Y3Ni4Ga4 (space group I-43m) | r²SCAN | net magnetic moment μ 0.14 μB per atom
ordered LaI$_{1.5}$Cl$_{1.5}$ (space group P-6) | r²SCAN | net magnetic moment μ 0.00 μB per atom
CsHoZnTe3 (space group Cmcm) | r²SCAN (remark: 4f moments left out) | net magnetic moment μ 0.00 μB per atom
14H-SiC (space group P3m1) | r²SCAN | net magnetic moment μ 0.00 μB per atom